{"compound": "clean Mo(110) vs. amorphous Al2O3 with 7.2 OH/nm²", "system": "initial uptake of trimethylgallium after the inhibitor aniline (100 Pa; a layer with a one-molecule gap in each cell wherever it stays), p_precursor = 10 Pa", "method": "transition-state theory on rev-vdW-DF2//r2SCAN+rVV10 (no better than guessing on published processes)", "remark": "this method missed its lab check on sticking probabilities; first steps on ideal surfaces, not a film's selectivity; one patch of a glass that a learned potential made; the limits are for a further step that takes 1 s or no time; the slab has a lower form; this approach missed its lab check on selectivity; uptake on Mo(110) may be too high", "lower limit of log10 of the uptake rate on Mo(110) over that on Al2O3 (350 °C)": -1.0, "upper limit of log10 of the uptake rate on Mo(110) over that on Al2O3 (350 °C)": 0.3}